Mo3 Nb4 V2 (P3̄m1, trigonal) | GGA-PBEsol | incompressibility 216 GPa
Cd4 Hg1 Te6 Zn1 (R3, rhombohedral) | r²SCAN | a-axis length 7.926 angstrom | lattice constant c 22.56 angstrom
LaZrNbN3 (P21/m) | GGA-PBEsol (remark: without LO-TO splitting) | highest optical phonon frequency at Γ 606 cm^-1
Pt2PdAu9 (P4/mmm), neutral Au-on-Pt antisite, 24-atom cell | r²SCAN | density of states N(E) averaged over approximately EF ± 0.4 eV 0.328 states/eV per atom
As1 S2 Sc3 (C2/m, monoclinic), Ge_As, 1 out of 5 | HSE | substitution energy 1.05 eV
Au1 I4 K1(001) slab (P2₁/c, monoclinic), 20.3-Å-thick slab | vdW-DF-cx | electron affinity χ 4.74 eV
Au1 Ni3 Sb8(0001) slab (R3̄, rhombohedral), 3.6-Å-thick slab | PBEsol+DMFT | calculated Eg 0.00 eV
Ta3MoN4 (P2/m), (110) surface, 12.5 Å film | HISS | density of states N(E) averaged over approximately EF ± 0.2 eV 0.280 states/eV per atom